Computed values

According to DD-r²SCAN, a N atom occupying an O lattice site complexed with a N atom occupying an O lattice site in baddeleyite-type HfO2 (on the O site with 4 Hf neighbours at a mean 2.20 Å and the O site with 4 Hf neighbours at a mean 2.20 Å, net spin 0 μB at charge 0 and 1 μB at charge -1, in a metastable form at charge 0) (remark: one charge is never the lowest (negative U); a lower electronic state was found; the carrier changes its orbital on the way; such barriers missed their lab check, and real ones can be far lower) has a nonradiative electron capture barrier in the Marcus approximation, charge state 0 before capture of 0.04 eV.
At the LAK on r²SCAN geometries level, an O atom (bonded to 1 In, 2 Ga and 1 Zn; 2.82 Å from the defect) at interstitial H (charge -1; as H on metal; nearest metals Ga at 1.6 Å, Ga at 2.1 Å, In at 3.1 Å, Ga at 3.3 Å and Ga at 3.4 Å) in non-crystalline In–Ga–Zn oxide with [In]:[Ga]:[Zn] = 1:4:1 (remark: such values missed their lab check; a learned potential made the glass; usually not the lowest form at this charge; includes a lasting rearrangement of the glass; the sign means little, as η is near 1) shows a NQCC C_Q for ¹⁷O of 1.15 MHz.
At the DD-RSH-CAM level, a Re atom occupying an Al lattice site in Al7BN8 [Cm] (an ordered alloy, on the 4b site with 4 N neighbours at a mean 1.90 Å) shows a highest stable defect charge state of 4 e.
According to r²SCAN on r²SCAN+rVV10 geometries, a C atom (in C2F3O2; bonded to 2 O and C) of reacted CF3COOH (split into C2F3O2 (on Zr) and H (on O)) on bare monoclinic-phase ZrO2 (-111) substrate (coverage 0.75 per nm²) (remark: other products may be lower; less sure, as electrons probably drifted into a level that the hole pulls down) has a Bader charge of C with the core hole (hole charge included) of 0.58 e and a Bader electrons gained by the adsorbate upon core-hole creation (overestimates the charge transfer) of 0.33.
At the r²SCAN + T-matrix and Boltzmann transport level, a W atom occupying a Si lattice site in β-SiC (neutral, 2 unpaired electrons, 1e20 defects/cm³) (remark: this method missed its lab check; leaves out scattering by the defect's spin or reorientation) shows a κ_L (300 K, defect mass perturbation only) of 178 W/(m·K) and a LTC at 300 K with the defect modelled solely by changes in interatomic force constants of 318 W/(m·K).
At the LAK on r²SCAN geometries level, an O atom (bonded to 1 Ga and 2 Zn; 3.57 Å from the defect) at an O vacancy holding one H (charge -1; as H on metal; the missing O was bonded to 2 In and 1 Ga; nearest metals In at 1.6 Å, Ga at 2.4 Å, In at 2.4 Å, Ga at 2.8 Å and Zn at 3.1 Å) in non-crystalline In–Ga–Zn oxide with [In]:[Ga]:[Zn] = 2:3:1 (remark: such values missed their lab check; a learned potential made the glass; metals trap two of the electrons, and in HSE06 such forms are almost never as stable as charge +1) shows a NQCC C_Q for ¹⁷O of 4.26 MHz.
At the rev-vdW-DF2 level, the reaction Hf(CH3)(Cp)* → Hf(CH3)* + (Cp)* on Si-terminated HfSi(210) (axes b < c < a) (remark: the saddle has no imaginary mode on a rigid slab; the barrier may be too low, as DFT didn't follow the whole path; a much lower path may exist; DFT didn't follow the whole path) shows a d(Hf–C) at the transition state for the bond being cleaved of 3.49 Å, a net QTAIM charge on the adsorbate in the transition state of -0.19 e and a ZPE correction to E_a,fwd of -0.01 eV.
At the HSE06 ΔSCF level, an O atom (bonded to 2 Si at 1.64 to 1.65 Å with an angle of 133°; 1.5 Å from the defect's centre; 0.9 Å into the amorphous SiO2 from the interface at the Si face (0001) of 4H-SiC) at an O vacancy with added H (charge -1; 1.6 Å into the amorphous SiO2 from the interface at the Si face (0001) of 4H-SiC) in a stack of nitrided SiO2 on the (0001) and (000-1) faces of 4H-SiC (remark: atoms' shifts narrowly missed their lab check; one small model of the interface; a lower structure may be missing) shows a ΔE_B(O 1s) referenced to the average line position inside the a-SiO2 layer without the defect of -1.32 eV.